[r2SCAN+rVV10] C13H9FN2O4 (P21): theoretical lowest direct bandgap = 2.89 eV
[r²SCAN] MnAgSe2 (P-3m1, trigonal): volume-normalised absorption cross-section of a small spherical particle in water over 400–700 nm = 14 μm²/μm³, volume-normalised absorption cross-section of a small spherical particle in water over 700–1350 nm = 17 μm²/μm³
[r²SCAN] AuNiBa2N (P4/mmm, tetragonal): CIELAB lightness L* = 70, colour parameter a* = -4, b* = 16, C*_ab = 16
[r²SCAN] Ga3Y5 (P4/ncc, tetragonal): magnetic moment = 0.08 μB per atom
[r²SCAN] Np2CrBa3O9 (P-3m1, trigonal): magnitude of the spin contribution to the chromium magnetic moment in the presence of SOC = 2.40 μB, net μ_spin (SOC) = 1.72 μB per formula unit
[r²SCAN] langasite-type ZrGa5La3O14: shear modulus G = 47.8 GPa, Young's modulus E = 128 GPa, Poisson's ratio ν = 0.34, ρ = 5.82 g/cm^3, bulk modulus under hydrostatic loading = 133 GPa, universal anisotropy index A^U = 0.29
[r²SCAN] PdLaCa2Sr (P4/mmm, tetragonal): CIELAB lightness L* = 82, colour parameter a* = -6, b* = 8, C*_ab = 10
[r²SCAN] AlIn2Pd5 (Pbam, orthorhombic): E_form = -0.67 eV per atom
[r²SCAN] Sn4IrNiCa2 (Amm2, orthorhombic): elastic stiffness C11 = 113 GPa, elastic stiffness C12 = 82.0 GPa, elastic stiffness C13 = 38.0 GPa, elastic stiffness C22 = 143 GPa, elastic stiffness C23 = 41.3 GPa, elastic stiffness C33 = 98.2 GPa
[r2SCAN+rVV10] GaAuCd2Te4 (I-42m, tetragonal): principal EFG component V_zz at the Te site = 20.0 ×10²¹ V/m², η of the EFG at Te = 0.14
[r²SCAN] ZnMg2Y (Cmcm, orthorhombic): CIELAB lightness L* = 90, colour parameter a* = -6, b* = 8, C*_ab = 10
[r²SCAN] Cr4CP2 (P-62m, hexagonal): average net Bader charge per Cr atom = 1.01 e, average net Bader charge per C atom = -1.59 e, average net Bader charge per P atom = -1.23 e
[r²SCAN] In3WHf4 (P4/mmm, tetragonal): minimum Hf–W interatomic distance = 2.82 Å, minimum Hf–In interatomic distance = 3.06 Å
[r²SCAN] WLa2O6 (P2_12_12_1, orthorhombic): O 2p orbital occupancy per atom = 4.8, band center ε_2p − E_VBM of occupied O states = -1.90 eV
[r²SCAN] RhSF (P2_1/c, monoclinic): principal EFG component V_zz at the Rh site = -2.88 ×10²¹ V/m², η of the EFG at Rh = 0.92, principal EFG component V_zz at the S site = -12.1 ×10²¹ V/m², η of the EFG at S = 0.25, absolute value of eQV_zz/h at the sulfur nucleus = 20.4 MHz, highest nuclear quadrupole resonance frequency of sulfur = 10.3 MHz
[r²SCAN] Au2PtY3 (P4/mmm, tetragonal): shear modulus G = 34.0 GPa, Young's modulus E = 91.7 GPa, Poisson's ratio ν = 0.35, ρ = 10.6 g/cm^3, bulk modulus under hydrostatic loading = 102 GPa, universal anisotropy index A^U = 0.01